formula & functional & remark & Schottky barrier height for electrons [eV] & Schottky barrier height for holes [eV] \\
\hline
HfO$_2$(010) [Pbca] contacted by AuSn(0001) [P6$_3$/mmc] & r²SCAN+rVV10 with HSE06 band edges & this method failed a lab check: a barrier's change between two metals on one substrate & 2.38 & 3.63 \\
Sb$_2$S$_3$(100) [Pnma] contacted by Sb(0001) [R$\bar{3}$m] & r²SCAN+rVV10 with HSE06 band edges & this method failed a lab check: a barrier's change between two metals on one substrate & 0.563 & 1.22 \\
Mg$_2$PN$_3$(100) [Cmc2$_1$] contacted by Bi(01$\bar{1}$2) [R$\bar{3}$m] & r²SCAN+rVV10 with HSE06 band edges & this method failed a lab check: a barrier's change between two metals on one substrate & 4.01 & 1.14 \\
In/AlGaAs$_2$(110) contact & r²SCAN with HSE06 band edges & this method failed a lab check: a barrier's change between two contacts on one III–V crystal; this method failed a lab check: a barrier's change between two nitrides or other such compounds on Si or Ge & 1.14 & 0.604 \\
NiO(100) [Fm$\bar{3}$m] contacted by CuMnAs(001) [P4/nmm] & r²SCAN+rVV10 with HSE06 band edges & this method failed a lab check: a barrier's change between two metals on one substrate & 2.58 & 2.05 \\
Rh$_2$O$_3$(001) [Pbcn] contacted by Na(110) [Im$\bar{3}$m] & r²SCAN+rVV10 with HSE06 band edges & this method failed a lab check: a barrier's change between two metals on one substrate & 0.865 & 1.70 \\
SrS(100) [Fm$\bar{3}$m] contacted by AuZn(110) [Pm$\bar{3}$m] & r²SCAN+rVV10 with HSE06 band edges & this method failed a lab check: a barrier's change between two metals on one substrate & 1.74 & 1.68 \\
MgGeO$_3$(110) [C2/c] contacted by Al(100) [Fm$\bar{3}$m] & r²SCAN+rVV10 with HSE06 band edges & this method failed a lab check: a barrier's change between two metals on one substrate & 0.187 & 4.40 \\